DFT results

At the r²SCAN level, a (010) slab of Sm3Pd2Ge3 [#63] (remark: on (010), S next to Sm, H to Pd) shows a final-state energy for H2S dissociation onto adjacent sites (r2SCAN) of -1.51 eV. At the r²SCAN level, a (10-10) slab of Pt2GaSi2 [#194] (remark: on (10−10), next to Si) shows a final-state energy for H2S dissociation onto adjacent sites (r2SCAN) of -1.59 eV. At the r²SCAN level, a (110) slab of LaCoNi4 [#65] (remark: on the LaNi side of (110), next to La and Ni) shows a final-state energy for H2S dissociation onto adjacent sites (r2SCAN) of -3.41 eV. At the r²SCAN level, a (0001) slab of Ni2TiSi [#194] (remark: on the Ti side of (0001), S next to Ti, H to Ni) shows a final-state energy for H2S dissociation onto adjacent sites (r2SCAN) of -3.43 eV.